Task: estimate the DFT-r2SCAN result for AuPtBa$_4$ (P4/mmm, no. 123).
Answer: volume 39.4 Å³ per atom

Q: What does r²SCAN+rVV10 give for Cs2RbBiCl6 (P21/c)?
A: The volume is 36.1 Å³ per atom.

Task: estimate the DFT-r2SCAN result for InZn$_2$Hf$_3$ (P4/mmm, no. 123).
Answer: volume 18.9 Å³ per atom

Q: What does DFT-r2SCAN give for AlHfCo$_2$ (Fm-3m, no. 225)?
A: The volume is 13.7 Å³ per atom.

Task: estimate the r²SCAN+rVV10 result for SbH$_3$SO$_4$F$_6$ (P-1, no. 2).
Answer: volume 11.5 Å³ per atom

Task: estimate the DFT-r2SCAN result for Ir$_2$Fe$_3$Y$_2$B$_4$ (Fmmm, no. 69).
Answer: volume 13.0 Å³ per atom

Q: What does DFT-r2SCAN give for Ca2Pt4ZnGe3 (P-4m2)?
A: The volume is 18.6 Å³ per atom.

Task: estimate the r²SCAN+U+rVV10 result for MnNaCsBr$_4$ (P2$_1$/m, no. 11).
Answer: volume 33.7 Å³ per atom

Q: What does DFT-r2SCAN give for Sn$_4$Ag$_3$ (C2/m, no. 12)?
A: The volume is 24.1 Å³ per atom.

Q: What does r²SCAN+rVV10 give for SnCs$_2$Po$_3$ (C2/m, no. 12)?
A: The volume is 48.0 Å³ per atom.

Task: estimate the DFT-r2SCAN result for Na$_2$GeS$_3$ (P2$_1$/c, no. 14).
Answer: volume 23.4 Å³ per atom

Q: What does DFT-r2SCAN give for Ga$_3$Ag$_3$Mg (R-3, no. 148)?
A: The volume is 19.0 Å³ per atom.